RbKZn2Sb2 (P-3m1) | HSE06 | calculated E_gap 1.33 eV
HfRuCuSi2 (I-4m2) | HISS | mean atomic volume 14.3 A^3/atom